First-principles data

formula  symmetry  system  method  remark  result
Zn3Al2O6  R3m  -  HSE06 hybrid DFT  -  calculated minimum vertical band gap 3.470 eV
Sr4Zn3Si  Pmm2  -  PET-MAD-S 1.6 (machine-learned potential)  -  G_VRH 17.05 GPa; E_VRH 42.72 GPa; Hill-averaged Poisson ratio 0.253; longitudinal acoustic velocity (polycrystalline average) 3.632 km s⁻¹; vt (polycrystal) 2.090 km s⁻¹; Debye temperature derived from elastic moduli 221.0 K
Mg2AgAlTe4  I-42m  -  DFT (PBEsol)  -  G_VRH 13.74 GPa; E_VRH 37.21 GPa; elastic constant C11 54.12 GPa; elastic constant C12 36.85 GPa; elastic constant C13 36.53 GPa
OsO2F4  P61  +1.5% biaxial strain in the (0001) plane  rVV10  -  energy relative to the unstrained structure 0.727 meV atom⁻¹; mean in-plane normal stress in the tension-positive convention 0.526 GPa
C26H16O2  P21/c  at 1.5 GPa  HSE06+D3  -  longest H bond length in the first coordination shell 1.083 Å; (V − V0)/V0 -9.896 %
Sr2CuO2Cl2  I4/mmm  +3% strain applied along the [110] axis  PBEsol+DMFT  -  largest long-lived d-shell local moment in the paramagnetic state 0.828 μB; maximum instantaneous local moment of a d shell 0.928 μB
Ca3MgGe6  Pm  -  DFT (PBEsol)  -  formation energy from the elements -0.3 eV per atom
La2FeRhGe4  Amm2  +1.5% biaxial strain in the (010) plane, other dimensions held  r2SCAN meta-GGA  doubtful: the average over energy may be far from the value at the Fermi level itself, and can even change the other way  D(E) averaged from about 0.2 eV below to about 0.2 eV above EF 0.418 states/eV per atom
Ge4SSe6Te  P3m1  -  rVV10  -  calculated electronic band gap 0.0 eV
ScBiO4  Cmmm  +1% equibiaxial strain in (010)  DFT (PBEsol)  -  reflectivity at 589 nm 21.68 %; real part of the complex refractive index at 589 nm 2.622; onset of the high-absorption region (α ≥ 10/μm) 2.169 eV
MnSi  Pm-3m  -  optB88-vdW  -  D(E) averaged from about 0.2 eV below to about 0.2 eV above EF 1.068 states/eV per atom; average electron speed at the Fermi level 3.676 10⁵ m/s; elastic constant C11 327.6 GPa; elastic constant C12 165.6 GPa
Ta7V  Pmmm  -1.6% equibiaxial strain in (100)  r2SCAN meta-GGA  -  longest V bond length in the first coordination shell 2.828 Å; out-of-plane strain ε⊥ for the (100) orientation 1.939 %
A15 Ta3Au  Pm-3n  +1.2% strain applied along the [110] axis  DFT-LDA  -  D(E) averaged from about 0.2 eV below to about 0.2 eV above EF 1.481 states/eV per atom
Sr2IrRhZn4  Amm2  -  DFT (PBEsol)  -  atomic volume 21 Å^3/atom
Sn3Ta2SSe9  P3m1  -  r2SCAN+rVV10  -  D(E) averaged from about 0.4 eV below to about 0.4 eV above EF 0.275 states/eV per atom
TiMnCoGa  F-43m  -  MACE-MPA-0 (machine-learned potential)  -  atomic volume 13 Å^3/atom